* monoclinic Rh3NiB2 in No. 12, neutral B vacancy (6-fold site), 36-atom simulation cell, with respect to the elemental phases: GGA-PBEsol ΔE_f 2.46 eV